Within DFT-HSE06, Yb₂MgSe₄ spinel is found to have a theoretical least direct gap of 1.64 eV. Ba₂FeInO₅ (No. 36) was studied in r2SCAN+U, where its theoretical least direct gap equals 2.95 eV.